crystal	system	functional	remark	result
bare Co(0001)	HfCl4 adsorbed on a full inhibitor layer of (dimethylamino)trimethylsilane (bound by SiMe3(NMe2) → SiC5H14N* + ½ H2; 2.0 per nm²), less one molecule per cell,, 1.47 nm² cell	transition-state theory on optB88-vdW//r²SCAN+rVV10	not checked against measurements; with estimated vibrations	Arrhenius Ea for molecular desorption at 250 °C 2.30 eV; base-10 logarithm of the rate constant for desorption of the intact molecule in s⁻¹ at 150 °C -10.0; base-10 logarithm of the rate constant for desorption of the intact molecule in s⁻¹ at 250 °C -4.7; base-10 logarithm of the rate constant for desorption of the intact molecule in s⁻¹ at 350 °C -1.1
InGaZnO4 quenched into the amorphous state at 3 K ps⁻¹	O atom (bonded to 2 Ga and 2 Zn; 3.20 Å from the defect) at interstitial H (charge -1; as H on metal; nearest metals Zn at 1.7 Å, In at 2.0 Å, Ga at 2.4 Å, Zn at 3.0 Å and Ga at 3.1 Å)	HSE06 on r²SCAN geometries	such values missed their lab check; a learned potential made the glass; usually not the lowest form at this charge	¹⁷O quadrupolar coupling constant C_Q -2.47 MHz